Computed values

- gas-phase reaction PtCl2(CO)2 → PtCl(CO)2 + Cl: ωB97M(2)//PBE0-D3(BJ) (remark: not checked against measurements) reaction enthalpy at 298 K 331.6 kJ/mol
- the gas-phase reaction HfCp2Cl2 + SiH(OSiH3)3 → Hf(Si(OSiH3)3)Cp2Cl + HCl, second reactant: a molecular model of a hydride; surface modeled: silica: ωB97M-V//ωB97X-D3(BJ) (remark: not checked against measurements) reaction enthalpy at 298 K 150.4 kJ/mol, Gibbs energy of reaction at 100 °C and 1 bar 168.6 kJ/mol, Gibbs energy of reaction at 200 °C and 1 bar 173.9 kJ/mol, Gibbs energy of reaction at 300 °C and 1 bar 179.1 kJ/mol, Gibbs energy of reaction at 400 °C and 1 bar 184.3 kJ/mol
- the gas-phase reaction InMe2(nPr) → InHMe2 + propene: r²SCAN-D4//PBE0-D3(BJ) (remark: not checked against measurements) reaction enthalpy at 298 K 92.0 kJ/mol
- the gas-phase reaction SiCl3(StBu) → SiCl3(SH) + Me2C=CH2: r²SCAN-D4//PBE0-D3(BJ) (remark: not checked against measurements) reaction enthalpy at 298 K 78.1 kJ/mol
- the gas-phase reaction Al(C2H5)2(EtCp) → AlH(C2H5)(EtCp) + C2H4: PBE0-D3(BJ) (remark: the same calculation in ωB97M-V missed its lab check) reaction enthalpy at 298 K 127.8 kJ/mol, reaction entropy at 298 K and 1 bar 159 J/(mol K)
- gas-phase reaction VO(NMe2)3 → V(O)H(NMe2)2 + MeN=CH2: ωB97M-V//PBE0-D3(BJ) (remark: not checked against measurements) reaction enthalpy at 298 K 163.6 kJ/mol, Gibbs energy of reaction at 298 K and 1 bar 111 kJ/mol, Gibbs energy of reaction at 500 K and 1 bar 73 kJ/mol, Gibbs energy of reaction at 700 K and 1 bar 36 kJ/mol
- gas-phase protolysis Pt(CH3)3Cp + HCl → Pt(CH3)2CpCl + CH4: PW6B95-D3(BJ)//ωB97X-D3(BJ) (remark: the same calculation in ωB97M-V missed its lab check on transition metals' reaction enthalpies) reaction enthalpy at 298 K -76.9 kJ/mol
- the gas-phase ligand exchange SiH(N(CH3)2)3 + AlH3 → SiH2(N(CH3)2)2 + AlH2(N(CH3)2): ωB97M-V//ωB97X-D3(BJ) (remark: not checked against measurements) reaction enthalpy at 298 K -24.2 kJ/mol, Gibbs energy of reaction at 100 °C and 1 bar -34.8 kJ/mol, Gibbs energy of reaction at 200 °C and 1 bar -38.1 kJ/mol, Gibbs energy of reaction at 300 °C and 1 bar -41.4 kJ/mol, Gibbs energy of reaction at 400 °C and 1 bar -44.7 kJ/mol